{"formula": "WC", "sg": "P-6m2", "case": "Fe migration by the vacancy mechanism, on C's site, paired with a vacancy of C", "xc": "DFT-r2SCAN", "iron Bader net charge in the minimum-energy state [e]": -0.70, "Fe magnetic moment in the lowest-energy configuration [μB]": 0, "relaxation volume in the lowest-energy state [Å^3]": 7.8, "shortest Fe–C interatomic distance in the most stable configuration [Å]": 2.05, "shortest Fe–W interatomic distance in the most stable configuration [Å]": 2.18}
{"formula": "Ta4N5", "sg": "I4/m", "case": "Fe on N's site, the lowest of the inequivalent sites", "xc": "DFT-r2SCAN", "Bader charge on Fe [e]": 0.42, "μ(Fe) [μB]": 2.65, "V_rel [Å^3]": 1.6, "minimum Fe-N distance [Å]": 2.21, "minimum Fe-Ta distance [Å]": 2.70}
{"formula": "added Fe atom in organosilicate glass (SiCOH), methyl-to-silicon ratio 2:3", "case": "charge state +1, averaged over cells", "xc": "DFT-r2SCAN", "remark": "the glass is a bond-switching model", "Bader charge of Fe at the highest-energy point of the migration path [e]": 0.85, "net spin moment at the transition state of migration [μB]": 3, "distance from Fe to its nearest atom at the transition state of migration [Å]": 1.90, "host strain energy at the saddle point of the hop [eV]": 0.67}
{"formula": "TiTaN2", "sg": "I41/amd, No. 141", "case": "Fe interstitial, ordered phase of the alloy", "xc": "DFT-r2SCAN", "Bader charge on Fe [e]": 0.19, "μ(Fe) [μB]": 0, "V_rel [Å^3]": 16.2, "minimum Fe-N distance [Å]": 1.86, "minimum Fe-Ti distance [Å]": 1.94}
{"formula": "RhSi", "sg": "Pnma", "case": "Fe migration by the vacancy mechanism, on Rh's site, paired with a vacancy of Rh, axes b < a < c", "xc": "DFT-r2SCAN", "iron Bader net charge in the minimum-energy state [e]": 0.26, "Fe magnetic moment in the lowest-energy configuration [μB]": 2.40, "relaxation volume in the lowest-energy state [Å^3]": -6.0, "shortest Fe–Si interatomic distance in the most stable configuration [Å]": 2.38, "shortest Fe–Rh interatomic distance in the most stable configuration [Å]": 2.76}
{"formula": "ZrB2", "sg": "P6/mmm", "case": "Fe on Zr's site", "xc": "DFT-r2SCAN", "Bader charge on Fe [e]": 0.88, "μ(Fe) [μB]": 3.25, "V_rel [Å^3]": -4.4, "minimum Fe-B distance [Å]": 2.52, "minimum Fe-Zr distance [Å]": 3.14}
{"formula": "NbSi2 (niobium disilicide)", "sg": "P6222, No. 180", "case": "Fe at the Nb position", "xc": "DFT-r2SCAN", "Bader charge on Fe [e]": 0.25, "μ(Fe) [μB]": 2.20, "V_rel [Å^3]": -6.2, "minimum Fe-Si distance [Å]": 2.55, "minimum Fe-Nb distance [Å]": 3.25}